Computed values

Task: estimate the VASP (PBE) result for F on strained Si(111) (ε = +1.2%).
Answer: energy of grafting -0.849 eV per site